ThNBr (P4/nmm): theory against experiment

Lattice constant a: calculated: DFT-PBEsol 4.066 Å; DFT-r2SCAN 4.072 Å | lab: 4.11 Å (PbFCl type)
Lattice constant c: calculated: DFT-PBEsol 7.474 Å; DFT-r2SCAN 8.142 Å | lab: 7.468 Å (PbFCl type)